Computed values

Q: What does MN12-SX give for monoclinic C4H8N2O4 (C2/m)?
A: The computed VBM–CBM gap is 4.58 eV.